We ran r2SCAN+rVV10 on chalcopyrite CuAlTe2 (110) deposited on wurtzite-derived Mg2PN3 (100) and found that its work of separation is 0.69 J/m², its shortest distance across is 1.88 Å and its interface dipole is 1.77 eV.